Computed values

We ran ωB97M-V//ωB97X-D3(BJ) on gaseous benzotriazole and found that its vertical ionization energy is 9.02 eV and its adiabatic ionization energy is 8.77 eV.
We ran r2SCAN with half a core hole on an O atom (neighbours Ga at 1.88 Å (which has 5 O), In at 2.15 Å (5 O), In at 2.16 Å (5 O), In at 2.33 Å (7 O)) in amorphous In-Ga-O with In:Ga = 1:1 (quenched sample no. 1, free of defects, convolved with a 1 eV broadening function, energies calibrated on the observed peak of ZnO) (remark: not checked against measurements; a learned potential made the glass) and found that its peak cross-section of the O K-edge absorption (1st of 4 peaks) is 1.03 Mb, its peak cross-section of the O K-edge absorption (2nd of 4 peaks) is 0.98 Mb, its peak cross-section of the O K-edge absorption (3rd of 4 peaks) is 0.69 Mb and its peak cross-section of the O K-edge absorption (4th of 4 peaks) is 0.71 Mb.
We ran RPBE on the Zr adatom on Si-terminated CrB-type ZrSi(010) (ideal cut, lowest-energy termination) (remark: the same calculation in r2SCAN missed its lab check on pure metals' adatoms; uses lower magnetic states in which it wasn't relaxed) and found that its migration barrier (along [001]) is 0.22 eV, its activation energy of diffusion, formation plus migration (along [001], stoichiometric crystal at 300 °C) is 2.84 eV, its migration barrier (across [001]) is 0.09 eV and its activation energy of diffusion, formation plus migration (across [001], stoichiometric crystal at 300 °C) is 2.71 eV.
We ran HSE06 + Boltzmann transport with a constant mean free path on CaNi4Sn2 (I4/mcm) (r2SCAN structure) (remark: not checked against measurements) and found that its transverse orbital magnetoresistance Δρ/ρ (averaged over three axes, with field times mean free path at 100 T nm) is 3.4 %, its transverse orbital magnetoresistance Δρ/ρ (averaged over three axes, with field times mean free path at 1000 T nm) is 50 %, its longitudinal orbital magnetoresistance Δρ/ρ (averaged over three axes, with field times mean free path at 100 T nm) is 1.5 % and its longitudinal orbital magnetoresistance Δρ/ρ (averaged over three axes, with field times mean free path at 1000 T nm) is 23 %.
When a random atom in amorphous In-Ga-Zn oxide (In:Ga:Zn = 1:3:6) (defect-free) is calculated with r2SCAN ΔSCF (remark: not checked against measurements; a learned potential made the glass), the core-level O 1s binding-energy shift (relative to its element's mean in the defect-free film, mean over the 3 sites where it's bonded to 1 In and 3 Zn) is -0.53 eV, the core-level Zn 2p binding-energy shift (relative to its element's mean in the defect-free film, mean over 8 sites) is 0.06 eV, the core-level Zn 2p binding-energy shift (relative to its element's mean in the defect-free film, lowest of 8 sites) is -0.37 eV, the core-level Zn 2p binding-energy shift (relative to its element's mean in the defect-free film, highest of 8 sites) is 0.60 eV and the scatter (1σ) of the core-level Zn 2p binding-energy shift (over 8 sites) is 0.34 eV.
When an oxygen-site vacancy paired with substitutional magnesium on the hafnium site in baddeleyite-type HfO₂ (charge +1, spin 1/2, on the O site with 3 Hf at a mean 2.08 Å, about C1 symmetry, nucleus: Mg with 6 O at 2.07 to 2.18 Å, part of the defect, 2.18 Å from the atom with the most spin) is calculated with HSE06 (remark: this charge is never the stable one; the isotropic part lacks core polarization), the isotropic ²⁵Mg hyperfine coupling a is 2.46 MHz and the axial ²⁵Mg hyperfine coupling b (A∥ = a + 2b) is -0.33 MHz.
When a (001)-cut slab of θ-Al₂O₃ (C2/m) with 6 cationic layers and vacuum on both sides (indexed on a 11.8 × 2.9 × 5.6 Å cell, 2×1 cell, with 2 × (O replaced by NH) on each face per 34 Å² cell) is calculated with r2SCAN on r2SCAN+rVV10 geometries (remark: not checked against measurements; sensitive to the arrangement of H), the magnitude of the difference between its faces' vacuum levels is 0.00 eV.
When an O atom (bonded to 1 Ga and 3 Zn; 3.79 Å from the defect) at an O vacancy (charge +2; the missing O was bonded to 1 In, 1 Ga and 1 Zn; nearest metals Zn at 2.4 Å, In at 2.5 Å, Ga at 2.7 Å, Zn at 3.0 Å and In at 3.2 Å) in a-InGaZnO₄ at a low density of 5.53 g/cm³ is calculated with r2SCAN (remark: such values missed their lab check; a learned potential made the glass), the quadrupole coupling C_Q of ¹⁷O is 2.01 MHz and the field-gradient asymmetry η is 0.12.
We ran harmonic transition-state theory on RPBE//rev-vdW-DF2 on dissociation of adsorbed CH₃CCH into CH₃CC* and H* on Si-terminated CoSi₂(111) (remark: a much lower path may exist) and found that its log10 of the forward rate constant in s⁻¹ (200 °C) is -2.5, its log10 of the forward rate constant in s⁻¹ (300 °C) is 0.3, its log10 of the forward rate constant in s⁻¹ (400 °C) is 2.3, its log10 of the backward rate constant in s⁻¹ (300 °C, per site at unit coverages) is 5.5 and its log10 of the reaction probability per collision from the gas (300 °C) is -5.0.
We ran r2SCAN+rVV10 on a surface Ir atom (bonded to 9 Ir, and to Cl of the adsorbate; 1.2 Å below the adsorbate-free surface's top heavy atom) beside intact adsorbed HCl on Ir(111)-(2×2)-O (θ = 1/4, fcc sites) (surface concentration Γ = 0.98 nm⁻²) (remark: at best metastable, as a reacted form is lower) and found that its shortest bond length Ir-Ir is 2.71 Å, its longest bond length Ir-Ir is 2.73 Å and its bond length Ir-Cl (to the adsorbate) is 2.54 Å.
We ran r2SCAN+rVV10 on a 5-layer stack of WS2 in AbA BcB CaC BcB CaC stacking (sites lettered from the bottom, anions in capitals) (remark: not checked against measurements) and found that its valence band maximum relative to the vacuum above (at Γ) is -5.349 eV, its share of the valence band maximum on layer 1 from the bottom is 4 %, its share of the valence band maximum on layer 2 from the bottom is 22 %, its share of the valence band maximum on layer 3 from the bottom is 41 %, its share of the valence band maximum on layer 4 from the bottom is 27 % and its share of the valence band maximum on layer 5 from the bottom is 6 %.
When the gas-phase dissociation CoCp(CO)(NH3) → CoCp(NH3) + CO is calculated with B2GP-PLYP-D3(BJ)//ωB97X-D3(BJ) (remark: not checked against measurements; a ground state's spin is unsure; spin-contaminated), the bond dissociation energy at 0 K is 0.54 eV.
We ran HSE06 on substitutional copper on the hafnium site in HfZrO₄ (No. 7) (polar orthorhombic phase, Hf and Zr in alternate (001) planes, charge +1, spin 2, about C1 symmetry, nucleus: Zr with 7 O at 2.04 to 2.30 Å, 3.62 Å from the atom with the most spin) (remark: hardly checked against measurements for such a metal; this charge is never the stable one; a lower, rearranged state exists; the isotropic part is numerically unsure by about 3 MHz; the isotropic part lacks core polarization) and found that its isotropic ⁹¹Zr hyperfine coupling a is -3.07 MHz.
We ran r2SCAN+rVV10 on t-ZrO₂:Ca (P42/nmc) with 6.25% Ca on the cation sublattice and 3.12% charge-compensating V_O on the O sublattice (coherent with the (111) plane of the polar phase at +2% biaxial strain, in its own most stable orientation, one SQS supercell (Zr₃₀Ca₂O₆₂)) (remark: not checked against measurements; the tetragonal cell is distorted, and is tetragonal only on average) and found that its shortest edge of the pseudocubic cell is 5.143 Å, its middle edge of the pseudocubic cell is 5.159 Å and its longest edge of the pseudocubic cell is 5.192 Å.
We ran transition-state theory on optB88-vdW//r2SCAN+rVV10 (no better than guessing on published processes) on the initial uptake of tricarbonyl(trimethylenemethane)ruthenium after the inhibitor aniline (100 Pa; a layer with a one-molecule gap in each cell wherever it stays) on pristine Pt(111) compared to a-SiO₂ with a surface OH density of 4.1 per nm² (P_prec = 10 Pa) (remark: r2SCAN+rVV10 missed its lab check on sticking probabilities; first steps on ideal surfaces, not a film's selectivity; one patch of a glass that a learned potential made; the limits are for a further step that takes 1 s or no time; the reference surface relaxed to a lower form; the slab has a lower form; this approach missed its lab check on selectivity) and found that its lower limit of log10 of the uptake rate on Pt(111) over that on SiO2 (250 °C) is 4.7, its lower limit of log10 of the uptake rate on Pt(111) over that on SiO2 (350 °C) is 4.8, its upper limit of log10 of the uptake rate on Pt(111) over that on SiO2 (250 °C) is 6.9 and its upper limit of log10 of the uptake rate on Pt(111) over that on SiO2 (350 °C) is 8.7.
When the reaction Si-N + HF → Si-F + H-N of one molecule with one Si-N bond in Si₃₆N₂₂C₂₈H₅₄ model of a-SiCN:H at 39 at% H (at one 1.77 Å bond picked for a low transition state, with the attacked Si bonded to 1 H and 3 N, and the leaving N to 1 H and 2 Si at angles of 114° and 126° to the bond, with the molecule beside it, before it reacts) is calculated with r2SCAN+rVV10 (remark: the glass is a bond-switching model), the Bader charge of the attacked Si is 2.96 e, the Bader charge of the leaving N is -1.90 e, the Bader charge of the molecule's F is -0.81 e and the Bader charge of the transferred H is 0.70 e.
When the gas-phase reaction CoCl2(C2H4) → CoCl2 + C2H4 is calculated with a collision-limit estimate on PBE0-D3(BJ) (remark: not checked against measurements), the log10 of an upper bound on the high-pressure rate constant in s⁻¹ (200 °C) is 9.8, the log10 of an upper bound on the high-pressure rate constant in s⁻¹ (300 °C) is 10.9 and the log10 of an upper bound on the high-pressure rate constant in s⁻¹ (400 °C) is 11.6.
When atomic F adsorbed on clean Cu(100) (at an adsorbate coverage of 0.99 per square nanometre) is calculated with vdW-DF2, the shortest bond from adsorbate F to surface Cu is 2.01 Å.
When the saddle-point configuration for an inward N hop at the Rh(111) surface (the most weakly bound atom of an adsorbed layer of 5.3 N atoms/nm² (3 per cell), with the others left on the surface, between its most stable site up to 2.15 Å deep and that 2.15 to 4.3 Å deep) is calculated with rev-vdW-DF2, the height of N above the clean surface's top atoms is -1.92 Å, the distance from N to the nearest Rh is 1.79 Å, the distance from N to the nearest other N of the layer is 3.51 Å and the Bader charge of N is -0.73 e.
We ran transition-state theory on rev-vdW-DF2//r2SCAN+rVV10 on the reaction Ge (adatom) + Si (top layer) → Ge (top layer) + Si (adatom) (an adatom's exchange into the top layer) on biaxially strained (−1.5%) clean Si(001)-(2×1) (surface cell area 2.29 nm²) (remark: not checked against measurements; a bare dimer is flat rather than buckled in some state; a spin crossing wasn't calculated; its electronic state is in doubt) and found that its log10 of the rate constant of crossing the barrier in s⁻¹ (400 °C) is 4.1, its log10 of the rate constant of crossing the barrier in s⁻¹ (600 °C) is 6.2, its log10 of the rate constant of crossing the barrier in s⁻¹ (800 °C) is 7.5 and its log10 of the rate constant of crossing the barrier in s⁻¹ (1000 °C) is 8.4.
When Rh(C2H4)Cp adsorbed on Al/Rh-terminated RhAl(110) is calculated with RPBE//rev-vdW-DF2 (remark: the same calculation in rev-vdW-DF2 missed its lab check), the formation energy (against Rh(s), CH4(g) and H2(g)) is 9.03 eV.
We ran r2SCAN on substitutional sulfur on the oxygen site in rutile TiO₂ (No. 136) and found that its Bader charge of the S atom (defect charge +6) is 2.63 e and its Bader charge of the S atom (defect charge 0) is -0.85 e.
When the (3 2 -3) surface of WSi₂ (C11b structure, unreconstructed, vicinal to (110)) is calculated with PBEsol (remark: not checked against measurements), the work function is 4.42 eV.
We ran rev-vdW-DF2 on (CH3)3CNH adsorbed on Mo(111) (remark: this method missed its lab check) and found that its formation energy (against CH4(g), NH3(g) and H2(g)) is 1.00 eV.